Calculated properties

BaLa(BO₃)₂ (space group R3̄, No. 148)
functional: hybrid DFT (HSE06)
size of the largest magnetic moment inside any oxygen atomic sphere: 0.12 μB